1. C14H26N2O12Zn (space group P-1): r2SCAN+rVV10 elastic constant (C44) 28.4 GPa, elastic constant (C55) 5.7 GPa, elastic constant (C66) 4.1 GPa, elastic constant (C14) -5.5 GPa, elastic constant (C15) 1.9 GPa, elastic constant (C16) 0.9 GPa
2. BP3N6 (space group P21/c): DFT (r2SCAN) elastic constant (C11) 405 GPa, elastic constant (C12) 51.8 GPa, elastic constant (C13) 134 GPa, elastic constant (C22) 443 GPa, elastic constant (C23) 61.2 GPa, elastic constant (C33) 353 GPa
3. rhombohedral Zr$_{2}$Ta$_{3}$Mo (space group R-3m, #166): DFT (r2SCAN) elastic constant (C11) 234 GPa, elastic constant (C12) 126 GPa, elastic constant (C13) 130 GPa, elastic constant (C33) 274 GPa, elastic constant (C44) 44.3 GPa, elastic constant (C14) 8.2 GPa
4. C8H8N18O8 (space group P-1): r2SCAN+rVV10 elastic constant (C11) 48.0 GPa, elastic constant (C12) 17.9 GPa, elastic constant (C13) 9.1 GPa, elastic constant (C22) 25.6 GPa, elastic constant (C23) 19.8 GPa, elastic constant (C33) 31.8 GPa
5. type-I clathrate Ba$_{4}$Cu$_{3}$Ge$_{20}$: DFT (r2SCAN) elastic constant (C11) 98.9 GPa, elastic constant (C12) 47.9 GPa, elastic constant (C44) 39.0 GPa
6. orthorhombic ordered Sr$_{2.5}$Ca$_{0.5}$Ag (space group Immm, #71): DFT (r2SCAN) elastic constant (C11) 23.7 GPa, elastic constant (C12) 12.3 GPa, elastic constant (C13) 14.9 GPa, elastic constant (C22) 34.8 GPa, elastic constant (C23) 10.4 GPa, elastic constant (C33) 24.3 GPa
7. rhombohedral CaZrZn$_{17}$ (space group R3m, #160): DFT (r2SCAN) elastic constant (C11) 177 GPa, elastic constant (C12) 59.7 GPa, elastic constant (C13) 48.5 GPa, elastic constant (C33) 190 GPa, elastic constant (C44) 59.5 GPa, elastic constant (C14) -2.8 GPa
8. hexagonal LaCuAu (space group P-6m2, #187): DFT (r2SCAN) elastic constant (C11) 128 GPa, elastic constant (C12) 99.0 GPa, elastic constant (C13) 56.6 GPa, elastic constant (C33) 90.3 GPa, elastic constant (C44) 20.6 GPa